DFT results

amorphous In-Ga-Zn oxide (In:Ga:Zn = 3:1:1), O atom (bonded to 2 In and 2 Ga at 1.86 to 2.33 Å), defect-free, quenched sample 5; r²SCAN (remark: such values missed their lab check; a learned potential made the glass); ¹⁷O C_Q -3.00 MHz; quadrupolar asymmetry parameter ηQ 0.77
amorphous In-Zn oxide (In:Zn = 1:2), O atom (bonded to 2 In and 2 Zn; 3.79 Å from the defect) at interstitial H (charge +1; as a hydroxyl; nearest metals Zn at 2.2 Å, Zn at 2.5 Å, In at 2.6 Å, In at 2.6 Å and In at 2.8 Å); LAK on r2SCAN geometries (remark: such values missed their lab check; a learned potential made the glass); ¹⁷O C_Q 2.95 MHz
Ga-Zn-O in the amorphous phase (Ga:Zn at. ratio 1:1), O atom (bonded to 1 Ga and 2 Zn; to 2 Ga and 1 Zn without the defect; 3.01 Å from the defect) at interstitial H (charge -1; as a hydroxyl; nearest metals Zn at 2.4 Å, Zn at 2.4 Å, Zn at 2.5 Å, Zn at 2.6 Å and Ga at 2.7 Å); LAK on r2SCAN geometries (remark: such values missed their lab check; a learned potential made the glass; metals trap two of the electrons; includes a lasting rearrangement of the glass); ¹⁷O C_Q -2.88 MHz
amorphous In-Ga oxide (In:Ga = 2:1), O atom (neighbours Ga at 1.90 Å (which has 4 O), Ga at 1.90 Å (4 O), In at 2.08 Å (6 O); 2.56 Å from the defect) at an O vacancy holding one H (charge -1; as H on metal; the missing O was bonded to 1 In and 2 Ga; nearest metals Ga at 1.8 Å, Ga at 2.0 Å, In at 2.4 Å, Ga at 2.8 Å and In at 3.1 Å); LAK on r2SCAN geometries (remark: such values missed their lab check; a learned potential made the glass; it may ionize in a larger cell; metals trap two of the electrons, and in HSE06 such forms are almost never as stable as charge +1); ¹⁷O C_Q 4.82 MHz; quadrupolar asymmetry parameter ηQ 0.10
low-density a-InGaZnO4 (ρ = 5.24 g/cm³), O atom (bonded to 2 In and 2 Zn; 2.57 Å from the defect) at an O vacancy holding one H (charge -1; as H on metal; the missing O was bonded to 2 In and 1 Zn; nearest metals In at 1.5 Å, In at 1.8 Å, Zn at 2.1 Å, Ga at 3.3 Å and Zn at 3.5 Å); r²SCAN (remark: such values missed their lab check; a learned potential made the glass; it may ionize in a larger cell; metals trap two of the electrons, and in HSE06 such forms are almost never as stable as charge +1); ¹⁷O C_Q -2.27 MHz; quadrupolar asymmetry parameter ηQ 0.85
In-Zn-O in the amorphous phase (In:Zn at. ratio 5:1), O atom (bonded to 3 In at 2.11 to 2.14 Å), pristine, quenched model 6; HSE06 on r2SCAN geometries (remark: such values missed their lab check; a learned potential made the glass); ¹⁷O C_Q 5.10 MHz
In-Ga-O in the amorphous phase (In:Ga at. ratio 1:5), O atom (bonded to 1 In and 2 Ga; 3.46 Å from the defect) at an O vacancy (charge 0; the missing O was bonded to 3 Ga; nearest metals Ga at 1.4 Å, Ga at 1.7 Å, Ga at 2.1 Å, Ga at 3.1 Å and Ga at 3.6 Å); HSE06 on r2SCAN geometries (remark: such values missed their lab check; a learned potential made the glass); ¹⁷O C_Q 5.32 MHz
In-Ga-Zn oxide (amorphous, 4:1:1 metal atomic ratio), O atom (bonded to 1 In, 1 Ga and 2 Zn at 1.94 to 2.11 Å), pristine, quenched model 6; HSE06 on r2SCAN geometries (remark: such values missed their lab check; a learned potential made the glass; the sign means little, as η is near 1); ¹⁷O C_Q 1.60 MHz
amorphous In-Ga-Zn oxide (In:Ga:Zn = 5:1:3), O atom (bonded to 3 In and 1 Zn; 3.01 Å from the defect) at an O vacancy (charge +2; the missing O was bonded to 2 In and 2 Zn; nearest metals In at 2.1 Å, Zn at 2.2 Å, In at 2.6 Å, Zn at 2.8 Å and In at 3.4 Å); HSE06 on r2SCAN geometries (remark: such values missed their lab check; a learned potential made the glass); ¹⁷O C_Q 1.39 MHz
In-Ga-O in the amorphous phase (In:Ga at. ratio 3:1), O atom (bonded to 2 In and 2 Ga; 3.93 Å from the defect) at an O vacancy holding one H (charge +1; as H on metal; the missing O was bonded to 4 In; nearest metals In at 2.0 Å, In at 2.2 Å, In at 2.4 Å, In at 2.6 Å and In at 3.3 Å); LAK on r2SCAN geometries (remark: such values missed their lab check; a learned potential made the glass); ¹⁷O C_Q 3.22 MHz
In-Ga-O in the amorphous phase (In:Ga at. ratio 1:1), O atom (neighbours Ga at 1.84 Å (which has 4 O), In at 2.08 Å (5 O), In at 2.14 Å (5 O); 3.66 Å from the defect) at an O vacancy (charge +2; the missing O was bonded to 1 In and 2 Ga; nearest metals Ga at 1.7 Å, Ga at 1.8 Å, In at 2.1 Å, Ga at 2.9 Å and Ga at 3.2 Å); r²SCAN (remark: such values missed their lab check; a learned potential made the glass; includes a lasting rearrangement of the glass); ¹⁷O C_Q 5.80 MHz; quadrupolar asymmetry parameter ηQ 0.34
In-Ga-Zn oxide (amorphous, 1:4:1 metal atomic ratio), O atom (bonded to 1 In and 2 Ga at 1.85 to 2.19 Å), pristine, quenched model 6; HSE06 on r2SCAN geometries (remark: such values missed their lab check; a learned potential made the glass); ¹⁷O C_Q 5.11 MHz
In-Ga-Zn oxide (amorphous, 3:2:1 metal atomic ratio), O atom (bonded to 3 In and 1 Ga; 2.60 Å from the defect) at an O vacancy holding one H (charge +1; as H on metal; the missing O was bonded to 1 In, 2 Ga and 1 Zn; nearest metals Ga at 1.8 Å, In at 2.0 Å, Ga at 2.6 Å, Zn at 3.1 Å and Ga at 3.2 Å); r²SCAN (remark: such values missed their lab check; a learned potential made the glass); ¹⁷O C_Q 1.65 MHz; quadrupolar asymmetry parameter ηQ 0.85
amorphous In-Zn oxide (In:Zn = 2:1), O atom (bonded to 2 In and 2 Zn; 2.68 Å from the defect) at interstitial H (charge +1; as a hydroxyl; nearest metals Zn at 2.4 Å, In at 2.5 Å, In at 2.6 Å, In at 2.7 Å and Zn at 2.8 Å); r²SCAN (remark: such values missed their lab check; a learned potential made the glass); ¹⁷O C_Q -1.64 MHz; quadrupolar asymmetry parameter ηQ 0.35
In-Ga-Zn oxide (amorphous, 5:1:6 metal atomic ratio), O atom (bonded to 2 In and 1 Ga at 1.83 to 2.10 Å), pristine, quenched model 5; r²SCAN (remark: such values missed their lab check; a learned potential made the glass); ¹⁷O C_Q 4.54 MHz; quadrupolar asymmetry parameter ηQ 0.39
In-Zn-O in the amorphous phase (In:Zn at. ratio 1:3), O atom (bonded to 1 In and 3 Zn; 2.93 Å from the defect) at interstitial H (charge +1; as a hydroxyl; nearest metals Zn at 2.4 Å, Zn at 2.5 Å, In at 2.6 Å, In at 2.7 Å and In at 2.7 Å); HSE06 on r2SCAN geometries (remark: such values missed their lab check; a learned potential made the glass); ¹⁷O C_Q 3.44 MHz
In-Ga-Zn oxide (amorphous, 2:3:1 metal atomic ratio), O atom (bonded to 1 In and 3 Ga; 2.90 Å from the defect) at an O vacancy with one H 2.9 Å away (charge -1; as H on metal; the missing O was bonded to 1 In and 2 Ga; the metals nearest to the vacant site are Ga at 1.4 Å, Ga at 1.6 Å, In at 2.2 Å, Ga at 2.8 Å and Ga at 3.5 Å); LAK on r2SCAN geometries (remark: such values missed their lab check; a learned potential made the glass; metals trap two of the electrons, and in HSE06 such forms are almost never as stable as charge +1); ¹⁷O C_Q 3.24 MHz
glassy Ga2O3, O atom (of a hydroxyl; neighbours Ga at 1.88 Å (which has 4 O), Ga at 1.93 Å (5 O); H at 0.979 Å; 0.98 Å from the defect) at an O vacancy holding two H (charge +2; as one H on metal and a hydroxyl; the missing O was bonded to 3 Ga; nearest metals Ga at 1.9 Å, Ga at 2.3 Å, Ga at 2.5 Å, Ga at 2.7 Å and Ga at 2.9 Å); r²SCAN (remark: such values missed their lab check; a learned potential made the glass); ¹⁷O C_Q 6.57 MHz; quadrupolar asymmetry parameter ηQ 0.55
amorphous In-Ga-Zn oxide (In:Ga:Zn = 1:3:6), O atom (neighbours Zn at 1.85 Å (which has 3 O), Ga at 1.96 Å (5 O), Zn at 1.98 Å (4 O), Zn at 2.10 Å (4 O); 3.27 Å from the defect) at an O vacancy (charge 0; the missing O was bonded to 4 Zn; nearest metals Zn at 1.6 Å, Zn at 1.8 Å, Zn at 1.9 Å, Zn at 2.6 Å and Ga at 3.5 Å); LAK on r2SCAN geometries (remark: such values missed their lab check; a learned potential made the glass; the sign means little, as η is near 1); ¹⁷O C_Q 1.33 MHz; quadrupolar asymmetry parameter ηQ 0.95
In-Ga-Zn oxide (amorphous, 2:1:3 metal atomic ratio), O atom (bonded to 3 In and 1 Zn at 1.94 to 2.29 Å), pristine, quenched model 6; r²SCAN (remark: such values missed their lab check; a learned potential made the glass); ¹⁷O C_Q 3.44 MHz; quadrupolar asymmetry parameter ηQ 0.35
Ga-Zn-O in the amorphous phase (Ga:Zn at. ratio 2:1), O atom (bonded to 2 Ga and 1 Zn; 2.66 Å from the defect) at an O vacancy holding two H (charge 0; as two H on metals; the missing O was bonded to 2 Ga and 1 Zn; nearest metals Ga at 1.7 Å, Ga at 1.9 Å, Zn at 2.0 Å, Zn at 3.0 Å and Ga at 3.1 Å); r²SCAN (remark: such values missed their lab check; a learned potential made the glass); ¹⁷O C_Q 5.33 MHz; quadrupolar asymmetry parameter ηQ 0.51
In-Zn-O in the amorphous phase (In:Zn at. ratio 1:5), O atom (bonded to 4 Zn; 3.79 Å from the defect) at interstitial H (charge -1; as a hydroxyl; nearest metals Zn at 2.4 Å, Zn at 2.5 Å, Zn at 2.7 Å, Zn at 2.8 Å and In at 2.8 Å); HSE06 on r2SCAN geometries (remark: such values missed their lab check; a learned potential made the glass; it may ionize in a larger cell; metals trap two of the electrons, and in HSE06 such forms are almost never as stable as charge +1; includes a lasting rearrangement of the glass); ¹⁷O C_Q 1.39 MHz
In-Ga-O in the amorphous phase (In:Ga at. ratio 1:2), O atom (bonded to 1 In and 2 Ga; 2.97 Å from the defect) at an O vacancy (charge +2; the missing O was bonded to 1 In and 3 Ga; nearest metals Ga at 1.8 Å, Ga at 2.3 Å, In at 2.8 Å, Ga at 3.2 Å and Ga at 3.5 Å); LAK on r2SCAN geometries (remark: such values missed their lab check; a learned potential made the glass); ¹⁷O C_Q 3.61 MHz
In-Ga-Zn oxide (amorphous, 1:3:2 metal atomic ratio), O atom (bonded to 1 In, 1 Ga and 2 Zn at 1.88 to 2.27 Å), pristine, quenched model 6; r²SCAN (remark: such values missed their lab check; a learned potential made the glass); ¹⁷O C_Q 3.11 MHz; quadrupolar asymmetry parameter ηQ 0.22
amorphous In-Ga-Zn oxide (In:Ga:Zn = 2:1:2), O atom (bonded to 2 In and 1 Ga; to 2 In, 1 Ga and 1 Zn without the defect; 3.37 Å from the defect) at interstitial H (charge -1; as H on metal; nearest metals In at 1.8 Å, In at 2.2 Å, Ga at 2.7 Å, Zn at 2.8 Å and Ga at 2.9 Å); r²SCAN (remark: such values missed their lab check; a learned potential made the glass; usually not the lowest form at this charge); ¹⁷O C_Q 2.58 MHz; quadrupolar asymmetry parameter ηQ 0.46
In-Ga-Zn oxide (amorphous, 1:1:4 metal atomic ratio), O atom (bonded to 1 In, 1 Ga and 2 Zn at 1.98 to 2.22 Å), pristine, quenched model 6; HSE06 on r2SCAN geometries (remark: such values missed their lab check; a learned potential made the glass); ¹⁷O C_Q 1.69 MHz
In-Zn-O in the amorphous phase (In:Zn at. ratio 1:1), O atom (bonded to 4 In; 2.95 Å from the defect) at interstitial H (charge -1; as H on metal; nearest metals In at 1.9 Å, Zn at 2.0 Å, In at 2.2 Å, In at 3.0 Å and In at 3.4 Å); r²SCAN (remark: such values missed their lab check; a learned potential made the glass; usually not the lowest form at this charge; includes a lasting rearrangement of the glass); ¹⁷O C_Q 1.90 MHz; quadrupolar asymmetry parameter ηQ 0.44
In-Ga-Zn oxide (amorphous, 1:2:1 metal atomic ratio), O atom (bonded to 2 In and 1 Ga at 1.82 to 2.16 Å), pristine, quenched model 7; HSE06 on r2SCAN geometries (remark: such values missed their lab check; a learned potential made the glass); ¹⁷O C_Q 5.59 MHz
Ga-Zn-O in the amorphous phase (Ga:Zn at. ratio 5:1), O atom (bonded to 3 Ga at 1.85 to 1.91 Å) (the higher in coupling of 2 such), pristine, quenched model 5; r²SCAN (remark: such values missed their lab check; a learned potential made the glass); ¹⁷O C_Q 6.30 MHz; quadrupolar asymmetry parameter ηQ 0.32
In-Ga-Zn oxide (amorphous, 10:1:1 metal atomic ratio), O atom (bonded to 3 In; 2.82 Å from the defect) at an O vacancy (charge 0; the missing O was bonded to 4 In; nearest metals In at 1.5 Å, In at 1.9 Å, In at 2.4 Å, In at 2.6 Å and In at 3.7 Å); r²SCAN (remark: such values missed their lab check; a learned potential made the glass; includes a lasting rearrangement of the glass); ¹⁷O C_Q 4.17 MHz; quadrupolar asymmetry parameter ηQ 0.47
Ga-Zn-O in the amorphous phase (Ga:Zn at. ratio 1:2), O atom (bonded to 1 Ga and 3 Zn; 3.81 Å from the defect) at an O vacancy holding one H (charge +1; as H on metal; the missing O was bonded to 1 Ga and 3 Zn; nearest metals Zn at 1.7 Å, Zn at 2.3 Å, Zn at 2.5 Å, Zn at 2.6 Å and Ga at 3.3 Å); LAK on r2SCAN geometries (remark: such values missed their lab check; a learned potential made the glass; includes a lasting rearrangement of the glass); ¹⁷O C_Q -2.25 MHz
In-Ga-Zn oxide (amorphous, 3:1:2 metal atomic ratio), O atom (bonded to 3 In and 1 Zn; 3.62 Å from the defect) at interstitial H (charge -1; as a hydroxyl; nearest metals Ga at 2.3 Å, In at 2.6 Å, In at 2.8 Å, In at 2.8 Å and Ga at 3.0 Å); HSE06 on r2SCAN geometries (remark: such values missed their lab check; a learned potential made the glass; it may ionize in a larger cell; metals trap two of the electrons, and in HSE06 such forms are almost never as stable as charge +1; the sign means little, as η is near 1); ¹⁷O C_Q -1.31 MHz